Simulation summary

bare Ta(110), Si atom (in ClSi; bonded to Cl, and to 4 Ta of the surface) of reacted Si2Cl6 (split into ClSi (on Ta), 5 × Cl (on Ta) and Si (on Ta)), coverage 0.81 per nm² | r2SCAN ΔSCF on r2SCAN+rVV10 geometries (remark: its lab check passed, but had no case like this; other products may be lower) | Si 2p3/2 binding energy (referenced to the Fermi level, calibrated to one measured line) 98.87 eV
a single Au adatom on Zr(0001) | PBEsol | closest Zr separation at the diffusion saddle point (lowest-barrier hop) 2.70 Å | adatom height at the transition state of the easiest hop, relative to the clean surface's outermost atom 1.96 Å | absolute Hirshfeld spin moment of the adatom at the saddle point of the easiest hop 0.00 μ_B
amorphous ternary oxide containing indium and zinc in a mole ratio of 1 to 1, interstitial H (charge -1) | r²SCAN (remark: not checked against measurements; a learned potential made the glass; without the cell's charged background, about 0.2 eV higher per unit of positive charge; with the core hole its sign may differ; some sites may ionize in a larger cell; some sites aren't minima in HSE06; some sites include a lasting rearrangement of the glass; most sites probably have a lower form) | defect-induced change in the average initial-state 1s binding energy of the same oxygen atoms within 4 Å of the defect (mean across 29 sites) -0.09 eV | initial-state O 1s ⟨EB(with defect) − EB(without defect)⟩ over the same O atoms within 4 Å of the defect (minimum of 29 sites) -0.20 eV | initial-state ΔEB(O 1s) (mean for the defect's O neighbors within 4 Å, referenced to the same atoms in the defect-free cell, highest of 29 sites) 0.11 eV
copper (Cu) (space group Fm-3m), palladium as a solute on the (111) face, unreconstructed, with the A step (close-packed, with a square microfacet), on the vicinal (557) surface with terraces 12.4 Å wide, one Pd per 7.6 Å of step, with Pd in place of a step-edge Cu atom | PBEsol | vertical position with respect to the bulk-terminated step edge (positive upward) -0.02 Å | signed horizontal distance from the ideal, unrelaxed step edge (downhill positive) -0.02 Å | shortest Pd-Cu interatomic distance 2.54 Å
HfO₂(-111) (monoclinic, hydroxylated, 2.3 terminal OH nm⁻² + 2.3 bridging OH nm⁻²), C atom (bonded to 2 F, and to O and Hf of the surface) of intact adsorbed CF2, coverage 0.76 per nm² | r2SCAN ΔSCF on r2SCAN+rVV10 geometries (remark: not checked against measurements; at best metastable, as a reacted form is lower; a bond of the surface opens) | ΔEB(C 1s) relative to C bound to 2 F in CF₂(g) -4.43 eV | initial-state term of ΔEB(C 1s) relative to C attached to 2 F in CF₂ gas -1.13 eV | core-hole screening part of the C 1s CLS relative to C coordinated to 2 F in an isolated CF₂ molecule -3.30 eV
4H-SiC (space group P63mc), Al on Si's site next to N on C's site, in its lowest form at each charge | HSE06 (remark: not checked against measurements) | change in defect formation energy at -1.5% volumetric strain under hydrostatic deformation, charge state 0 10 meV | change in defect formation energy at +1.5% volumetric strain under hydrostatic deformation, charge state 0 -11 meV | change in defect formation energy at -2% biaxial strain in the (001) plane for charge state 0 39 meV | change in defect formation energy at +2% biaxial strain in the (001) plane for charge state 0 -54 meV | ΔE_form (-1% strain, uniaxial stress ∥ [100], q = 0, most stable orientation) 4 meV | ΔE_form (+1% strain, uniaxial stress ∥ [100], q = 0, most stable orientation) -13 meV
O_i near the a-Al₂O₃/a-In₃GaZn₂O₈ interface, 2.4 Å into the amorphous In3GaZn2O8 from interface 1, bonded to 2 Ga + 1 O at charge +2, bonded to 2 Ga + 1 Zn at charge -2 | HSE06 (remark: one site in one model; the defect moves or rebonds away from this site; this method missed its lab check) | trap energy ET − EV for the +1/0 transition, with respect to the a-In₃GaZn₂O₈ valence band 1.11 eV | CTL (+1/0) depth below the a-In₃GaZn₂O₈ CBM 1.16 eV | trap energy ET − EV for the +1/0 transition, with respect to the a-Al₂O₃ valence band 0.95 eV | CTL (+1/0) depth below the a-Al₂O₃ CBM 4.49 eV
aqueous-phase Ge–Ge cleavage reaction of Ge(OH)₂F-GeH₃ (a cluster model for Ge) with HF, 3 further explicit waters, etchant at 1 mol/L, associative path | ωB97M-V/C-PCM//B3LYP-D4 (remark: this method missed its lab check; the change with temperature is unreliable; ωB97M-V's barriers for Ge and SiGe are far above those from measured etch rates) | common logarithm of the transition-state theory (TST) rate per bond per second in 1 molar etchant at 80 °C -14.8
amorphous SiO₂ surface with 4.1 OH groups per nm², band of the antisymmetric C-H stretch of CH3 bonded to C (2 modes per cell) at the reacting site after the step O-H* + O-Si(nPr)Cl2* → (O)2Si(nPr)Cl* + HCl (earlier: Si(nPr)Cl3 binds at O-H and loses Cl as HCl), 1.5 nm² cell | PBEsol (remark: such values missed their lab check in r2SCAN+rVV10; one small patch, and a learned potential made the glass; the product may have lower forms) | harmonic band position averaged over modes with intensities as weights 3029 1/cm
Hf₀.₅Zr₀.₅O₂/SiO₂ gate stack on Si(001), Si atom (bonded to 3 Si at 2.39 to 2.44 Å; 0.0 Å from the defect's centre; 0.2 Å into the Si from the Si/SiO2 interface at the channel's upper face) at a Si dangling bond (backed by three Si) (charge -1; 0.2 Å into the Si from the Si/SiO2 interface at the channel's upper face) in a stack | PBEsol ΔSCF on HSE06 geometries (remark: atoms' shifts narrowly missed their lab check; one small model of the interface; the frozen core made Si's shifts 12% too large in test molecules) | Si 2p binding energy shift with respect to the same atom without the defect -1.24 eV | initial-state Si 2p binding energy shift relative to the same atom in the defect-free structure -0.99 eV | final-state (screening) contribution to the Si 2p binding energy shift relative to the same atom in the defect-free structure -0.25 eV
sinoite (disilicon dinitride oxide), vanadium on the Si site, net spin 2 μB at charge -1 and 3 μB at charge -2 | HISS (remark: such values missed their lab check) | vertical photoionisation energy for electron release from charge state -2 1.99 eV | vertical transition energy for radiative hole capture, initial charge state -2 5.44 eV
H-covered Al0.25Ga0.75N(0001)-2×2 with N adatoms, reaction Mg(C5H5)2(g) + H* → MgC5H5* + C5H6(g) (exchange with a surface group; the molecule's C atom bonds to the surface group's H atom, and the rest of the molecule stays on the surface) at a surface N adatom, 1.04 nm² cell | HSE06-D3(BJ)//r2SCAN+rVV10 (remark: not checked against measurements; a higher saddle may lie on the way; one random arrangement of the alloy; the saddle covers only a later part of the step; the saddle covers only part of the step) | reverse activation barrier measured from the adsorbed final state 0.58 eV
pristine TiN (100) facet, Si atom (in SiH3; bonded to 3 H, and to 2 Ti of the surface) of the adsorbed product of the step SiH4 → SiH3* + H*, coverage 0.86 per nm² | r2SCAN on r2SCAN+rVV10 geometries (remark: the program warned about the relaxation's electronic state; the product may have lower forms) | ground-state QTAIM charge of Si 1.50 e | Bader atomic charge q(Si) in the core-hole final state, hole charge counted 0.92 e | ΔN_Bader of the adsorbate (core-hole state minus ground state, overestimates charge transfer) 0.61
hydroxylated β-Ga₂O₃(010) surface with 5.8 terminal and 5.8 bridging OH groups per nm², Ga atom (in C4H10GaO3; bonded to 2 C, and to 2 O of the surface) of the adsorbed product of the step O-GaEt2* + O3 → O-GaEt(CH2CH2-OOOH)* (earlier: GaEt3 binds at O-H and loses Et as C2H6), coverage 0.73 per nm² | HSE06 ΔSCF on r2SCAN+rVV10 geometries (remark: not checked against measurements; the product may have lower forms) | Ga 2p3/2 chemical shift relative to Ga bonded to 3 C in gaseous triethylgallium -0.65 eV
Re-doped HfS₂ (P3̅m1), 4.17% Re_Hf, 6.2×10²⁰ cm⁻³, bulk layered crystal, periodic array of neutral dopants, at the undoped r2SCAN+rVV10 lattice, no spin-orbit coupling | TASK on r2SCAN+rVV10 geometries (remark: not checked against measurements) | doping-induced shift of the lowest sublevel of the split Ec (minority spin, ↓) -0.161 eV | spectral weight (SW) of the lowest-energy minority-spin level arising from CBM splitting 22 % | doping-induced shift of the second-lowest level of the split conduction band edge (minority spin) -0.119 eV | minority-spin spectral weight of the second-lowest CBM sublevel 46 % | doping shift of the third-lowest level of the split conduction-band edge in the minority-spin channel 0.098 eV | minority-spin spectral weight of the third-lowest level of the split bottom of the conduction band 23 %
SiH₃N(CH₃)₂ adsorbed on Si-terminated NbSi₂(10-12) precovered with 16.3 F per nm², 1.53 nm² cell | RPBE//rev-vdW-DF2 (remark: the same calculation in rev-vdW-DF2 missed its lab check on clean surfaces; the surface itself rearranges; it may split as it lands; the layer has a lower arrangement that the search missed; may include a further rebuilding of the surface) | adsorption energy E_ads (negative = bound) 0.08 eV
amorphous ternary oxide containing gallium and zinc in a mole ratio of 1 to 2, O atom (bonded to 1 Ga and 2 Zn; 2.82 Å from the defect) at interstitial H (charge +1; as a hydroxyl; nearest metals Zn at 2.3 Å, Zn at 2.5 Å, Ga at 2.6 Å, Zn at 2.8 Å and Zn at 2.9 Å) | r²SCAN (remark: such values missed their lab check; a learned potential made the glass; the sign means little, as η is near 1) | C_Q(¹⁷O) -3.08 MHz | quadrupolar asymmetry parameter ηQ 0.97
reaction Rh(CH2CHCHCH2)(Cp)* → Rh(CH2CHCHCH)(Cp)* + H* on Rh(100) | harmonic transition-state theory on RPBE//rev-vdW-DF2 (remark: an adsorbate's ring lies on the surface, and has nearly left its metal; it probably has a faster way to split) | log10(kf/s⁻¹) at 200 °C 7.0 | log10(kf/s⁻¹) at 300 °C 8.0 | log10(kf/s⁻¹) at 400 °C 8.8 | log10 of the backward rate constant in site⁻¹ s⁻¹ at 300 °C and unit coverages 5.9
zinc substituting for silicon near the interface of amorphous SiO₂ on amorphous InGaZnO₄, 5.3 Å into the amorphous SiO2 from interface 1, at a site bonded to 4 O | r²SCAN (remark: one site in one model; shallow levels aren't counted) | preferred charge state for a Fermi level at the valence band top of amorphous InGaZnO₄ 0.00 e | most stable charge state when EF lies at the CBM of a-InGaZnO₄ -1 e
amorphous indium gallium zinc oxide with an atomic ratio of In:Ga:Zn = 3:1:2, O atom (bonded to 1 In, 1 Ga and 1 Zn; 2.93 Å from the defect) at an O vacancy with one H 4.4 Å away (charge -1; as H on metal; the missing O was bonded to 3 In; the metals nearest to the vacant site are In at 1.5 Å, In at 2.2 Å, Ga at 2.5 Å, In at 2.7 Å and In at 3.5 Å) | LAK on r2SCAN geometries (remark: such values missed their lab check; a learned potential made the glass; it may ionize in a larger cell; metals trap two of the electrons, and in HSE06 such forms are almost never as stable as charge +1; includes a lasting rearrangement of the glass; the sign means little, as η is near 1) | C_Q(¹⁷O) -3.35 MHz
germanium (Ge) (space group Fd-3m), ordered alloy with S substituting for 1 of 16 Ge atoms, neutral Ge15S cell of symmetry F-43m, in shear on (111) along [11-2], other stresses relaxed | PBEsol (remark: not checked against measurements; earlier instabilities weren't tested; the crystal gives way abruptly) | theoretical shear strength at the first true-stress peak 3.22 GPa | critical engineering shear strain at the stress peak 28 %
anatase titanium dioxide, Co on the Ti site, charge +1, spin 1, about Cs symmetry | DD-PBE0 on HSE06 geometries (remark: a lower, rearranged state exists) | N↑ − N↓ summed over all Co atoms 0.93 electrons | N↑ − N↓ summed over all O atoms 1.09 electrons | N↑ − N↓ summed over all Ti atoms -0.02 electrons
gaseous LaBr, name: lanthanum monobromide | binary-encounter-Bethe (BEB) theory on G0W0 levels//ωB97X-D3(BJ) (remark: not checked against measurements; a ground state's spin is unsure; spin-contaminated) | maximum total electron ionization cross section σ_max 13.0 Å² | electron energy at the ionization cross section maximum 47 eV
amorphous indium gallium zinc oxide with an atomic ratio of In:Ga:Zn = 4:1:1, Ga atom (bonded to 4 O; 3.36 Å from the defect) at an O vacancy holding two H (charge +2; as one H on metal and a hydroxyl; the missing O was bonded to 3 In and 1 Zn; nearest metals In at 2.1 Å, In at 2.3 Å, Zn at 2.3 Å, In at 2.6 Å and Ga at 3.3 Å) | r²SCAN (remark: not checked against measurements; a learned potential made the glass; without the cell's charged background, about 0.2 eV higher per unit of positive charge; with the core hole its sign may differ) | ΔEB(Ga 1s, initial state) with respect to the pristine-film Ga average -0.04 eV | initial-state ΔBE(Ga 1s) vs. the same atom without the defect 0.02 eV